DFT results

ZnCd3O4 [P-43m] | HSE06 hybrid DFT (remark: doubtful: it includes the strain energy of another functional's geometry) | mixing enthalpy with respect to F-43m ZnO and F-43m CdO 17.04 meV/atom